Computed values

Crystal  Symmetry  Method  Result
monoclinic KNbOBr2Cl2  No. 5  r2SCAN with spin–orbit coupling  valence-band spin splitting 91 meV; valence-band spin-splitting coefficient α 0.64 eV Å; conduction-electron spin splitting 0.00 meV
tetragonal Cs2SnBrCl3  No. 107  r2SCAN with spin–orbit coupling  valence-band spin splitting 0.00 meV; conduction-electron spin splitting 0.00 meV
BiSbS3  Pnma  r2SCAN with spin–orbit coupling  valence-band spin splitting 0.00 meV; valence-band spin-splitting coefficient α 0.00 eV Å; conduction-electron spin splitting 0.00 meV; spin-splitting coefficient αCB 0.00 eV Å
CsNa2TaO4  I-42m  r2SCAN with spin–orbit coupling  valence-band spin splitting 0.00 meV; conduction-electron spin splitting 0.00 meV
orthorhombic Cs2ZnTiSe4  No. 70  r2SCAN with spin–orbit coupling  valence-band spin splitting 0.00 meV; valence-band spin-splitting coefficient α 0.00 eV Å; conduction-electron spin splitting 0.00 meV; spin-splitting coefficient αCB 0.00 eV Å
monoclinic Cs2GaP3O10  No. 14  r2SCAN with spin–orbit coupling  valence-band spin splitting 0.00 meV; valence-band spin-splitting coefficient α 0.00 eV Å; conduction-electron spin splitting 0.00 meV; spin-splitting coefficient αCB 0.00 eV Å
monoclinic CsNaWS4  No. 11  r2SCAN with spin–orbit coupling  valence-band spin splitting 0.00 meV; valence-band spin-splitting coefficient α 0.00 eV Å; conduction-electron spin splitting 0.00 meV; spin-splitting coefficient αCB 0.00 eV Å
monoclinic Rb3CoRh2Se6  No. 12  r2SCAN with spin–orbit coupling  valence-band spin splitting 0.00 meV; valence-band spin-splitting coefficient α 0.00 eV Å; conduction-electron spin splitting 0.00 meV; spin-splitting coefficient αCB 0.00 eV Å
monoclinic Sn4GeS6  No. 9  r2SCAN with spin–orbit coupling  valence-band spin splitting 0.00 meV; valence-band spin-splitting coefficient α 0.06 eV Å; conduction-electron spin splitting 47 meV
orthorhombic LiAlOS  No. 26  r2SCAN with spin–orbit coupling  valence-band spin splitting 0.00 meV; conduction-electron spin splitting 0.00 meV
orthorhombic SrCaSn2O6  No. 26  r2SCAN with spin–orbit coupling  valence-band spin splitting 0.00 meV; conduction-electron spin splitting 0.00 meV
tetragonal MgScON  No. 123  r2SCAN with spin–orbit coupling  valence-band spin splitting 0.00 meV; valence-band spin-splitting coefficient α 0.00 eV Å; conduction-electron spin splitting 0.00 meV; spin-splitting coefficient αCB 0.00 eV Å
triclinic Bi2MgTiO6  No. 1  r2SCAN with spin–orbit coupling  valence-band spin splitting 20 meV; valence-band spin-splitting coefficient α 0.23 eV Å; conduction-electron spin splitting 36 meV; spin-splitting coefficient αCB 0.56 eV Å
NaLa2SbO6  R-3  r2SCAN with spin–orbit coupling  valence-band spin splitting 0.00 meV; valence-band spin-splitting coefficient α 0.00 eV Å; conduction-electron spin splitting 0.00 meV; spin-splitting coefficient αCB 0.00 eV Å
trigonal Ac2O2S  No. 164  r2SCAN with spin–orbit coupling  valence-band spin splitting 0.00 meV; valence-band spin-splitting coefficient α 0.00 eV Å; conduction-electron spin splitting 0.00 meV; spin-splitting coefficient αCB 0.00 eV Å
CsNaGa2H8  R-3  r2SCAN with spin–orbit coupling  valence-band spin splitting 0.00 meV; valence-band spin-splitting coefficient α 0.00 eV Å; conduction-electron spin splitting 0.00 meV; spin-splitting coefficient αCB 0.00 eV Å